DFT results

## Gd₂Pd₂Cd in P4/mbm
r²SCAN results
d ln μ/d ln V of the magnetic moment μ: 0.03
B: 84.9 GPa

## LaMnPdGe₂ in I4̄m2
r²SCAN results
d ln μ/d ln V of the magnetic moment μ: 0.29
B: 99.8 GPa

## Na15Pb4 in I-43d
r²SCAN results
d ln μ/d ln V of the magnetic moment μ: 2.38
B: 14.6 GPa

## MnAu₂Zn₈ in Immm
r²SCAN results
d ln μ/d ln V of the magnetic moment μ: 0.70
B: 96.5 GPa

## SrLa₂Sb₂ in P4/mbm
r2SCAN+rVV10 results
d ln μ/d ln V of the magnetic moment μ: 1.02
B: 50.9 GPa

## NiMnTe₃ in R3̄
r²SCAN results
d ln μ/d ln V of the magnetic moment μ: 0.94
B: 50.3 GPa

## Pt₃CrO₈ in P6₃mc
r²SCAN results
d ln μ/d ln V of the magnetic moment μ: 1.50
B: 136 GPa

## Ti₂VIn in P4/mmm
r²SCAN results
d ln μ/d ln V of the magnetic moment μ: 1.98
B: 112 GPa